When an O atom (bonded to 1 In, 1 Ga and 1 Zn at 1.82 to 2.02 Å) in amorphous InGaZnO4 (cooled at 270 K/ps) (defect-free, quenched sample 6) is calculated with HSE06 on r²SCAN geometries (remark: such values missed their lab check; a learned potential made the glass), the ¹⁷O NMR quadrupolar coupling parameter C_Q is 5.79 MHz.